DFT results

Within r²SCAN+rVV10, Ra2SrS3 (space group P-3m1) is found to have a 3p-projected electron count per S site in the occupied bands of 5.5 and a centre of gravity of the occupied S 3p states with respect to the top of the valence band of -0.77 eV.
O3TaTl (space group No. 163) was studied in r²SCAN+rVV10 shifted to the HSE06 gap, where its optical absorption edge at 1 μm⁻¹ (direct transitions only) equals 4.08 eV, its calculated excess of the optical onset over the energy gap equals 1.20 eV, its optical absorption edge at 10 μm⁻¹ (direct transitions only) equals 4.34 eV, its 589 nm absorption coefficient due to k-conserving transitions equals 0.00 per μm and its limiting efficiency of a 0.5-micrometre-thick solar cell based on the direct absorption spectrum equals 0.0 %.
Within r²SCAN+U+rVV10, Br5MgMnTl (space group No. 15) is found to have a m_h* (17° from a*) of 1.3 mₑ, a b-axis hole mass m_h,b of 2.4 mₑ and a hole eff. mass (17° from c) of 18 mₑ.
Within DFT-r2SCAN, Pb2BrF3 (space group C2/m) is found to have a mean atomic volume of 20.5 Å³/atom.
Ba4AuI2Cl (space group P2/m) was studied in r²SCAN+rVV10, where its 5p-projected electron count per Ba site in the occupied bands equals 6.0, its occupied Ba 5p band centre relative to E_F equals -14.76 eV, its 5d-projected electron count per Au site in the occupied bands equals 9.8, its occupied Au 5d band centre relative to E_F equals -4.71 eV, its 5p-projected electron count per I site in the occupied bands equals 5.7 and its occupied I 5p band centre relative to E_F equals -5.30 eV.
Within DFT-r2SCAN, B2FeNi8 (space group No. 12) is found to have a mean atomic volume of 9.9 Å³/atom.
Within DFT-r2SCAN, CNSbZr3 (space group No. 164) is found to have a mean Bader basin volume V_Bader of Zr of 13.2 Å^3, a mean Bader basin volume V_Bader of C of 14.9 Å^3, a mean Bader basin volume V_Bader of Sb of 27.9 Å^3 and a mean Bader basin volume V_Bader of N of 13.1 Å^3.
LaO4SrV (space group No. 9) was studied in r²SCAN+U, where its mean Bader basin volume V_Bader of Sr equals 16.0 Å^3, its mean Bader basin volume V_Bader of La equals 18.5 Å^3, its mean Bader basin volume V_Bader of V equals 7.5 Å^3 and its mean Bader basin volume V_Bader of O equals 13.3 Å^3.
Within DFT-r2SCAN, Al2CuY6 (space group No. 136) is found to have a mean atomic volume of 26.3 Å³/atom.
AlCuPt3 (space group No. 63) was studied in DFT-r2SCAN, where its ħω_p (intraband, unscreened) equals 5.97 eV, its lowest principal unscreened plasma frequency equals 5.44 eV, its lowest volume plasmon energy E_p equals 17.14 eV, its plasmonic quality factor −ε_1/ε_2 at 633 nm equals 0.49, its solar absorptance of an opaque sample equals 33 % and its daylight transmittance of a 10 nm film equals 27 %.
BaO2Rb2 (space group No. 14) was studied in DFT-HSE06, where its calculated minimum vertical gap between the valence and conduction bands equals 2.92 eV and its calculated energy gap including spin-orbit interaction equals 2.91 eV.
Within DFT-r2SCAN, Ca2LaZn3 (space group No. 65) is found to have a width of the hyperbolic region of 0.00 eV and a mean imaginary dielectric constant ε₂ due to interband transitions at wavelengths of 800 to 2500 nm of 35.
Within DFT-r2SCAN, Y3Rh9Sn3Si2 (space group P-62m) is found to have a 5p-projected electron count per Sn site in the occupied bands of 2.7, an occupied Sn 5p band centre relative to E_F of -3.84 eV, a 3p-projected electron count per Si site in the occupied bands of 2.7 and an occupied Si 3p band centre relative to E_F of -4.53 eV.
Within r²SCAN+SOC, CoLa2Pt (space group No. 38) is found to have an orbital moment of Co for c-axis magnetisation of 0.073 μ_B and a μ_orb of Co (spins ∥ a) of 0.072 μ_B.
Y2RuAu (space group Fm-3m) was studied in DFT-r2SCAN, where its spectral reflectance R(λ) at 450 nm equals 44 %, its spectral reflectance R(λ) at 550 nm equals 49 %, its spectral reflectance R(λ) at 633 nm equals 51 % and its spectral reflectance R(λ) at 650 nm equals 53 %.
Within DFT-r2SCAN, Pd12Ag3Ge (space group P4/mmm) is found to have a D(E_F) of 1.03 per eV per atom.